Compound; Symmetry; Case; Theory; Remark; Result
In-Ga-Zn oxide (amorphous, 2:1:2 metal atomic ratio); -; "Zn atom (bonded to 4 O; 2.80 Å from the defect) at interstitial H (charge +1; as a hydroxyl; nearest metals Ga at 2.4 Å, In at 2.4 Å, In at 2.7 Å, Zn at 2.8 Å and Zn at 3.0 Å)"; HSE06 on r²SCAN geometries; "such values missed their lab check; a learned potential made the glass"; quadrupole coupling C_Q of ⁶⁷Zn -13.5 MHz
InGaZnO4; P2/m, no. 10; complex formed by the fluorine interstitial and a nitrogen dopant on an oxygen site (F_{i}–N_{O}), with its cations ordered, in its lowest form at each charge; DD-r²SCAN; "the pair may not be bound; not checked against measurements"; "relaxation volume (charge -2, Fermi level at the valence band top) 7.9 Å³; relaxation volume (charge -2, Fermi level at the conduction band bottom) 0.5 Å³; slope of the formation energy with tensile biaxial strain in the (001) plane (charge -2, Fermi level at the valence band top) -246 meV/%; slope of the formation energy with tensile strain under uniaxial stress along [100] (charge -2, Fermi level at the valence band top) -46 meV/%"
bare TiN(100); -; "reaction [C4H9S]* + Ru(EtCp)(dmpd) → dmpd* + [C4H9S]Ru(EtCp) (Ru(EtCp)(dmpd) = (2,4-dimethylpentadienyl)(ethylcyclopentadienyl)ruthenium) at a full inhibitor layer of butanethiol (bound by BuSH → C4H9S* + ½ H2; 5.6 per nm²), 1.78 nm² cell, gas at 10 Pa"; transition-state theory on r²SCAN+rVV10; "not checked against measurements; from a constrained structure, not a true saddle; the final products' energy is unknown; the reference layer relaxed to a lower form; with estimated vibrations"; "log10 of the net rate per site in s⁻¹, ignoring competing reactions (150 °C) -96.4; log10 of the net rate per site in s⁻¹, ignoring competing reactions (250 °C) -78.2; log10 of the net rate per site in s⁻¹, ignoring competing reactions (350 °C) -65.8"
gaseous MoH4; -; name: molybdenum tetrahydride; ωB97M-V without VV10//ωB97X-D3(BJ); not checked against measurements; mean static electronic polarizability 7.34 Å³
CO2 on Al-terminated Al3Ti(110); -; -; rev-vdW-DF2; -; "zero-point energy change on adsorption -0.01 eV; net Bader charge on the adsorbate -1.76 e; work function change on adsorption (one adsorbate per 1.4 nm²) 0.31 eV; highest harmonic wavenumber of the adsorbate 1209 cm-1"
OH-terminated amorphous HfO2 (6.7 OH nm⁻²); -; "HfCl4 adsorbed on a full inhibitor layer of bis(dimethylamino)dimethylsilane (bound by SiMe2(NMe2)2 + H* → SiC4H12N* + C2H7N; 1.7 per nm²), less one molecule per cell,, 1.19 nm² cell"; transition-state theory on rev-vdW-DF2//r²SCAN+rVV10; "not checked against measurements; one patch of a glass that a learned potential made; with estimated vibrations"; "Arrhenius activation energy of molecular desorption (250 °C) 1.81 eV; log10 of the rate constant of molecular desorption in s⁻¹ (150 °C) -3.3; log10 of the rate constant of molecular desorption in s⁻¹ (250 °C) 0.8; log10 of the rate constant of molecular desorption in s⁻¹ (350 °C) 3.6"
gaseous WOS; -; name: oxosulfidotungsten; ωB97M-V//ωB97X-D3(BJ); -; "W 5d share of the extra electron's orbital in the relaxed anion 52 %; S 3p share of the extra electron's orbital in the relaxed anion 15 %; W 6s share of the extra electron's orbital in the relaxed anion 14 %; O 2p share of the extra electron's orbital in the relaxed anion 7 %; share of the extra electron's orbital in the relaxed anion that lies outside the free atoms' occupied shells 12 %; root-mean-square radius of the extra electron's orbital in the relaxed anion 1.7 Å"
Hf0.5Zr0.5O2:Al (Pca2₁, 6.25% cation-site substitution, 1.56% of O sites vacant for charge balance); -; (111) film at -1% biaxial strain, one quasi-random Hf15Zr15Al2O63 cell, uniform polarization reversal with the polar and spacer layers swapping roles; GGA-PBEsol; not checked against measurements; "switching barrier 31.7 meV per formula unit; energy of the reversed state relative to the start, with the dopants left in place 17.0 meV per formula unit; spontaneous polarization (half the charge switched along c) 43.3 μC/cm²"